Simulation summary

A surface Cu atom (bonded to 2 H and O, and to B of the adsorbate; 0.5 Å below the adsorbate-free surface's top heavy atom) beside reacted B2H6 (rearranged) on bare Cu2O(111) (coverage 0.81 per nm²) was studied in r2SCAN on r2SCAN+rVV10 geometries (remark: another termination may be more stable; the surface is metastable, as it has a lower form; includes a rearrangement of the slab; other products may be lower), where its Cu Bader charge (ground state) equals 0.50 e and its Bader charge of Cu with the core hole (hole charge included) equals 1.08 e.

Within r2SCAN on r2SCAN+rVV10 geometries, a surface Cu atom (bonded to 8 Cu, and to O of the adsorbate; 0.1 Å above the adsorbate-free surface's top heavy atom; one of 4 alike) beside intact adsorbed OH on adsorbate-free Cu(100) (adsorption density 0.99 nm⁻²) is found to have a Cu Bader charge (ground state) of 0.16 e and a Bader charge of Cu with the core hole (hole charge included) of 0.63 e.